tetragonal SrTiO3 [I4/mcm], Co on Ti's site, charge +1, spin 1, about C1 symmetry, nucleus: Co with 6 O at 1.75 to 1.99 Å, part of the defect and with the most spin / HSE06 (remark: not checked against measurements; a lower, rearranged state exists; some of the distortion may be the host's own) / quadrupole coupling eQVzz/h of ⁵⁹Co: 84.2 MHz / field-gradient asymmetry η: 0.15
HfSiO4 [I41/amd], Co on Hf's site, charge -1, spin 2, about C2v symmetry, nucleus: Co with 6 O at 2.03 to 2.12 Å, part of the defect and with the most spin / r2SCAN on HSE06 geometries (remark: not checked against measurements) / quadrupole coupling eQVzz/h of ⁵⁹Co: 186 MHz
anatase (O2Ti), substitutional Co on the Ti site, charge -2, spin 3/2, about C2 symmetry, nucleus: Co with 6 O at 2.02 to 2.13 Å, part of the defect and with the most spin / DD-PBE0 on HSE06 geometries (remark: not checked against measurements) / quadrupole coupling eQVzz/h of ⁵⁹Co: 103 MHz